{"compound": "Ca3Mg2Zn9", "space_group": "Immm", "method": "r²SCAN", "Ca-3d N(E_F) per eV per Ca atom": 0.54, "Zn-3d N(E_F) per eV per Zn atom": 0.005}
{"compound": "Cu4 Ge2 Zr3", "space_group": "P-62m", "method": "r²SCAN", "Zr-4d N(E_F) per eV per Zr atom": 0.73, "Cu-3d N(E_F) per eV per Cu atom": 0.10, "Ge-4s N(E_F) per eV per Ge atom": 0.007, "Ge-4p N(E_F) per eV per Ge atom": 0.11}